rev-vdW-DF2 run on AbA AbA MoSSe bilayer, upper layer S-Mo-Se and lower layer Se-Mo-S (bottom to top), in-plane lattice strained -2% along both axes, site letters run upward, cations lowercase and anions uppercase (remark: not checked against measurements; sensitive to the choice of valence shells) finished: energy relative to AbA BcB stacking = 72.91 meV per unit cell, interlayer spacing between the facing atomic planes = 3.618 Å
r2SCAN meta-GGA run on a-In–Ga–Zn–O with cation ratio In:Ga:Zn = 3:2:1, O atom (of a hydroxyl; neighbours Ga at 1.97 Å (which has 5 O), In at 2.22 Å (6 O), In at 2.36 Å (6 O); H at 1.007 Å; 1.01 Å from the defect) at interstitial H (charge -1; as a hydroxyl; nearest metals Ga at 2.4 Å, In at 2.7 Å, Ga at 2.8 Å, Ga at 3.0 Å and Ga at 3.0 Å) (remark: not checked against measurements; a learned potential made the glass; metals trap two of the electrons, and in HSE06 such forms are almost never as stable as charge +1; without the cell's charged background, about 0.2 eV higher per unit of positive charge; with the core hole its sign may differ) finished: initial-state O 1s binding-energy shift (relative to its element's mean in the defect-free film) = 0.42 eV, initial-state O 1s binding-energy shift (relative to the same atom without the defect) = 1.34 eV
rev-vdW-DF2 run on clean Ni(111) single-crystal surface, ordered monolayer of the thiol C10H5F17S (R-SH → RS* + ½ H2, R = 1H,1H,2H,2H-perfluorodecyl), 2.4 molecules/nm², 1 per cell (remark: not checked against measurements) finished: reaction energy per molecule (from the uncoated surface and the gas, negative if favourable) = -2.39 eV, reaction energy per area (from the uncoated surface and the gas, negative if favourable) = -5.7 eV/nm², work function of the uncoated surface = 5.37 eV
r2SCAN+rVV10 run on β-Si3N4(0001) with 6.0 NH2/nm² and 6.0 NH/nm², band of the N-H stretch of NH bonded to two Si (one mode per cell) at the reacting site after the step N-H* + HfCl4 → N-HfCl3* + HCl, A_cell = 1.5 nm² (remark: not checked against measurements; the product may have lower forms) finished: infrared intensity (per cell, field normal to the surface) = 2.3 km/mol
harmonic transition-state theory on rev-vdW-DF2 run on reaction ZrCpCl3* → ZrCl3* + (Cp)* on Si-terminated ZrSi2(021) (axes c < a < b) (remark: this method missed its lab check on barriers) finished: log10 of the forward rate constant in s⁻¹ (200 °C) = -2.3, log10 of the forward rate constant in s⁻¹ (300 °C) = 0.4, log10 of the forward rate constant in s⁻¹ (400 °C) = 2.4, log10 of the backward rate constant in s⁻¹ (300 °C, per site at unit coverages) = 0.2, log10 of the reaction probability per collision from the gas (300 °C) = -4.8
RPBE//rev-vdW-DF2 run on adlayer of CHC on Al/Cu-terminated θ-CuAl2(101), lateral cell area: 1.41 nm² (remark: not checked against measurements) finished: mean formation energy per adsorbate (0.7 per nm², against CH4(g) and H2(g)) = 4.15 eV, mean formation energy per adsorbate (2.8 per nm², against CH4(g) and H2(g)) = 3.92 eV, mean formation energy per adsorbate (4.3 per nm², against CH4(g) and H2(g)) = 3.88 eV
rev-vdW-DF2 run on clean ZrN(100), ordered monolayer of the phosphonic acid C8H19O3P (R-PO(OH)2 → RPO3H* + ½ H2, R = octyl), 3.82 molecules/nm², 2 per cell (remark: this kind of calculation missed its lab check; such tilts were far too large) finished: mean tilt of the tails from the surface normal = 48.5 degrees
r2SCAN ΔSCF on r2SCAN+rVV10 geometries run on amorphous Al2O3 with 7.2 OH per nm², C atom (in C16H41HfN4; bonded to 3 H and C; one of 8 alike) of reacted Hf(NEt2)4 (turned into C16H41HfN4 (with H from the slab, on O)), coverage 0.45 per nm² (remark: not checked against measurements; one small patch, and a learned potential made the glass; the surface is metastable, as it has a lower form; other products may be lower) finished: core-level C 1s binding-energy shift (relative to C bonded to 3 H and C in gaseous Hf(NEt2)4) = -0.14 eV, initial-state part of the C 1s shift (relative to C bonded to 3 H and C in gaseous Hf(NEt2)4) = 0.32 eV, final-state (screening) part of the C 1s shift (relative to C bonded to 3 H and C in gaseous Hf(NEt2)4) = -0.46 eV
HSE06+D3(BJ)//r2SCAN+rVV10 run on cluster of 2 Nb atoms on the bare InP(110) surface, lowest-energy motif found, surface reactions not excluded (remark: the same calculation in r2SCAN+rVV10 missed its lab check; may include a change of the surface itself; an atom lies within the surface; the lowest form lies wholly beneath the top layer; it reacts with the surface, and a lower structure may well be missing) finished: binding energy per atom against isolated adatoms (positive if bound) = 0.43 eV
HISS run on α-quartz SiO2 (P3221, trigonal), As–Zr defect pair (As_Si–Zr_Si), net spin moment: 1 μB for charge 0, 0 μB for charge -1 (remark: one charge is never the lowest (negative U); such values missed their lab check) finished: emission width at 0 K (electron capture at charge 0) = 0.67 eV, emission width at 0 K (hole capture at charge -1) = 0.60 eV
RPBE//rev-vdW-DF2 run on reaction Rh(C2H4)2(acac)* → Rh(CH3C(O)CHC(CH2)O)(C2H4)2* + H* on Rh(211) precovered with 7.9 NH per nm², 1.78 nm² cell, acac: acetylacetonate (remark: it binds differently on the clean surface) finished: energy of the transition state less that on the clean surface, both relative to the gas = 1.44 eV
LAK on r2SCAN geometries run on rutile GeO2 (P42/mnm) with Mo at 4.17% of the Ge positions and a dopant density of 1.5 × 10²¹ /cm³, without spin-orbit coupling, periodic arrangement of neutral dopant atoms, undoped bulk r2SCAN cell dimensions (remark: not checked against measurements) finished: calculated mean energy of the second-lowest majority-spin Mo d level in the gap (above the valence band edge) = 1.93 eV, calculated bottom of the second-lowest majority-spin Mo d level in the gap (above the valence band edge) = 1.91 eV, calculated top of the second-lowest majority-spin Mo d level in the gap (above the valence band edge) = 1.96 eV, filling of the second-lowest majority-spin Mo d level in the gap = 100 %, share on Mo of the second-lowest majority-spin Mo d level in the gap = 70 %
LAK on r2SCAN geometries run on a-In–Ga–Zn–O with cation ratio In:Ga:Zn = 4:1:1, O atom (bonded to 2 In and 1 Ga; 3.68 Å from the defect) at an O vacancy holding one H (charge -1; as H on metal; the missing O was bonded to 2 In, 1 Ga and 1 Zn; nearest metals Zn at 2.0 Å, In at 2.2 Å, In at 2.3 Å, Ga at 2.5 Å and Ga at 3.3 Å) (remark: such values missed their lab check; a learned potential made the glass; it may ionize in a larger cell; metals trap two of the electrons, and in HSE06 such forms are almost never as stable as charge +1) finished: quadrupole coupling C_Q of ¹⁷O = 4.24 MHz
HSE06 hybrid DFT run on zinc-blende GaP (F-43m, cubic), Si–vacancy defect pair (Si_Ga–V_Ga), charge 0, spin 1, about Cs symmetry, nucleus: P with 1 Si at 2.23 Å and 2 Ga at 2.38 Å, 3.69 Å from the atom with the most spin (remark: rough, as it's sensitive to the k-mesh; the isotropic part lacks core polarization) finished: isotropic ³¹P hyperfine coupling a = 48.9 MHz, axial ³¹P hyperfine coupling b (A∥ = a + 2b) = 9.10 MHz
ωB97M-V/SMD//B3LYP-D4 run on neutral Si–N hydrolysis of Si(NH2)3-NH2 (Si3N4 cluster model) in water, 2 additional explicit water molecules, pure water, associative pathway, not the lowest one found (remark: this method missed its lab check; ωB97M-V's Si-N barriers are far below those from measured etch rates) finished: Gibbs energy barrier at 25 °C (largest rise from the reactants or any minimum reached first) = 80.3 kJ/mol
optB86b-vdW on r2SCAN geometries run on V2N (P-31m), Cr migration by the vacancy mechanism, on V's site, paired with a vacancy of V (remark: not checked against measurements; activation energies built on it missed their lab check) finished: migration barrier (within the (001) plane) = 2.64 eV, upper bound on the migration barrier (in all three dimensions) = 2.83 eV, top of the highest hop in which the guest moves (above the lowest guest-vacancy pair) = 2.64 eV